First-principles data

Calculations on GaInO₃ II with HSE06 yield an electron Fermi-surface complexity factor calculated with the HSE06 hybrid functional of 1, a minimum eigenvalue of the electron effective mass tensor at the HSE06 level of 0.24 m_0, a HSE06 electron effective mass along the heaviest direction of 0.24 m_0, a HSE06 minimum direct CB1–CB2 splitting near the CBM of 1.89 eV, an assured electron complexity factor (HSE06) of 1 and an assured conduction-band density of states effective mass at the HSE06 level of 0.24 m_0.

Calculations on Sr4CdO5 (space group I4/m) with PBE0 yield a volume per atom of 16.2 Å3/atom.